When KNaPH [P3m1] is calculated with PET-MAD-S 1.6 (machine-learned potential), the volume is 22.7 A^3/atom.
We ran r2SCAN+D3(BJ) on monoclinic PdPt2NiS8 [No. 12] and found that its volume is 19.0 A^3/atom.
We ran r2SCAN on monoclinic Ba2Ag2Al2Ga3Sn [No. 5] and found that its volume is 24.0 A^3/atom.
When ScAgSnS4 [Imma] is calculated with PBEsol, the volume is 21.6 A^3/atom.